DFT results

ordered Hf0.5Zr0.5N(10-14) surface in #166
functional: RPBE
remark: on (10−14), O next to Hf, H to Hf and N
DFT-RPBE H2O dissociation barrier relative to the adsorbed molecule: 0.26 eV
transition-state energy ETS for dissociative adsorption of H2O with the RPBE functional: -0.10 eV

rock-salt zirconium nitride(100) surface in #225
functional: RPBE
remark: on (100), O next to Zr, H to N and Zr
DFT-RPBE H2O dissociation barrier relative to the adsorbed molecule: 0.27 eV
transition-state energy ETS for dissociative adsorption of H2O with the RPBE functional: -0.05 eV